Compound; Space group; Method; Remark; Heat of formation [eV atom⁻¹]
Fe4Co3Pt; Im-3m, No. 229; LDA; doubtful: it includes the strain energy of another functional's geometry; 0.1
B3InN2As2; P3m1, No. 156; AM05; doubtful: it includes the strain energy of another functional's geometry; 0.2
Al2SeS; Pmn2_1, No. 31; GGA-PBE; -; -0.7
CuInO2; Pna2_1, No. 33; PW91; doubtful: it includes the strain energy of another functional's geometry; -0.9